{"compound": "tetragonal SnZr2H", "space_group": "I4/mcm", "method": "DFT-r2SCAN", "formation energy [eV per atom]": -0.6}
{"compound": "rhombohedral ordered Sr0.5Ca0.5O", "space_group": "R-3m", "method": "r²SCAN+rVV10", "density [g/cm³]": 4.34, "energy above competing phases [meV/atom]": 28, "cohesive energy [eV/atom]": 5.60}
{"compound": "orthorhombic NaOH", "space_group": "Imm2", "method": "GW (G0W0 from r²SCAN)", "theoretical band gap [eV]": 7.6}
{"compound": "tetragonal SnIn4AgNa", "space_group": "P4/mmm", "method": "DFT-PBEsol", "density [g/cm³]": 6.86, "states at Fermi level [per eV per atom]": 0.42}
{"compound": "BaNi2Sb2", "space_group": "I4/mmm", "method": "r²SCAN+rVV10, from the optical spectrum", "plasma energy of the free electrons [eV]": 4.19}
{"compound": "rhombohedral InBiS2", "space_group": "R-3m", "method": "r²SCAN+rVV10", "theoretical band gap [eV]": 0.0}
{"compound": "tetragonal Zr2SiAs3", "space_group": "P-4m2", "method": "r²SCAN+rVV10", "formation energy [eV per atom]": -0.9}
{"compound": "tetragonal Cu2YbSi2", "space_group": "I4/mmm", "method": "DFT-r2SCAN", "highest vibration at Γ, without the longitudinal shift [cm⁻¹]": 442, "lowest optical vibration [cm⁻¹]": 118, "root-mean-square frequency of the vibrations [cm⁻¹]": 226}